Computed values

crystal & space group & system & method & result & observed \\
\hline
Ba10HgPtV6O24 & P3 & - & r2SCAN+U & computed band gap including spin-orbit coupling 1.56 eV & - \\
Sr6CoAl2Ta3O18 & Immm & - & HSE06 hybrid DFT & computed band gap including spin-orbit coupling 4.21 eV & - \\
Ca$_{2}$Bi$_{2}$O$_{7}$ & Imma & gap: HSE06, wavelength: 430, thickness: 400 & HSE06 (with r2SCAN's spin-orbit coupling added) & computed band gap including spin-orbit coupling 1.92 eV; computed E$_{g}$^dir − E$_{g}$ (with SOC) 0.00 eV & - \\
TaW4TcS12 & Pmmn & - & HSE06+D3 & computed band gap including spin-orbit coupling 1.04 eV; ρ$_{calc}$ 7.66 g/cm³; energy relative to competing phases 12 meV/atom & - \\
La$_{5}$Bi$_{3}$Al$_{8}$O$_{24}$ & R3 & - & HSE06 hybrid DFT & computed band gap including spin-orbit coupling 4.29 eV & - \\
Li$_{3}$MgZrNb$_{3}$W$_{4}$O$_{24}$ & R3 & - & HSE06 hybrid DFT & computed band gap including spin-orbit coupling 4.40 eV & - \\
cubic BaSnO$_{3}$ & Pm-3m & - & derived from HSE06 and from r2SCAN's bands fitted to HSE06's (with spin-orbit coupling) & computed band gap including spin-orbit coupling 2.51 eV & band gap 3.1 eV (perovskite) \\
LaNb3S6 & P6322 & temperature: 900, carriers: holes, doping: 19 & r2SCAN's bands with HSE06's correction to the gap (with spin-orbit coupling) & computed band gap including spin-orbit coupling 1.19 eV & - \\
Rb2Tl2HgMn5Te8 & P21212 & - & HSE06 hybrid DFT & computed band gap including spin-orbit coupling 1.54 eV & - \\
Ba$_{6}$Y$_{17}$InO$_{32}$ & Pm & - & HSE06 hybrid DFT & computed band gap including spin-orbit coupling 2.73 eV & - \\